First-principles data

Compound, Space group, Functional, Remark, net magnetization [μB per atom]
CTaW, P4/nmm, r2SCAN, -, 0.00
B₂C₃₅OSi₃₄, Pmm2, r2SCAN, -, 0.00
FePSc, Pnma, r2SCAN, -, 0.67
CsSe₁₄Sn₇, P-3, r²SCAN+rVV10, -, 0.00
CoO₃Si, R-3, r²SCAN+U, -, 0.00
Ca₆Co₄Li₂Mg₂MnO₃₂Si₈Y, P1, r2SCAN, the magnetic order is undecided, 0.00
N₂O₄Sc₅, P-3m1, r2SCAN, -, 0.00
YBiO4, P2/c, r²SCAN+rVV10, -, 0.00
BaCdSe₂, Pnma, LAK, -, 0.00
LiCu3AlSbO6, P312, r2SCAN, -, 0.00
Al₂Ge₂KNi₂O₁₂Sb, P-1, r²SCAN+U, -, 0.00
Al₃Sb₃Te₂Zn₂, C2, r2SCAN, -, 0.00
CdI2-type HfSe₂, -, r²SCAN+rVV10, -, 0.00
NiWO4, P2/c, r²SCAN+U, -, 0.00
F₂Pd, I4/m, r2SCAN, -, 0.00
Ga₂Si₄Ta₃, Fddd, r2SCAN, -, 0.00
NaO₃W, P4/mbm, r2SCAN, -, 0.00
O₂₀Rh₃Sb₃Sn₄, Cmm2, LDA, -, 0.00
CuLiTe₂Zn, R3m, HSE06, -, 0.00
NaNi3O6, C2/m, r²SCAN+U+rVV10, the magnetic order is undecided, 0.10
RuIr, P4/nmm, r2SCAN, -, 0.00
RbKMgSiTe2Se2, Cmm2, r²SCAN+rVV10, -, 0.00
CuIn₃₆NaNi₁₇Sn₅, P1, r2SCAN, -, 0.00
Rb4Ag3Cl10, I4/mmm, r²SCAN+rVV10, -, 0.00
Ba₂In₂O₆Sr, C2/m, HSE06, -, 0.00
Ga₂Mo, Cmcm, HSE06, -, 0.00
Rh2In3Te, Fmm2, r2SCAN, -, 0.00
Ag₂I₁₉IrO₁₄Y₁₄, P-1, r2SCAN, -, 0.00
Ba₂Gd₅Sb₃Te₄, R-3m, r2SCAN, the magnetic order is undecided, 0.00
Ag₅Fe₄Ga₃Se₁₂, I-4, r2SCAN, -, 0.00
I₅In₇Te₈, P1, r²SCAN+rVV10, -, 0.00
Bi2In3O4F7, P2/c, r²SCAN+rVV10, -, 0.00